DFT results

* Sr3CaAg8Al8 in I4mm: BEEF-vdW (remark: doubtful: it includes the strain energy of another functional's geometry) enthalpy of mixing ΔH_mix from the P4/nmm end members SrAg2Al2 and CaAg2Al2 0.453 meV per atom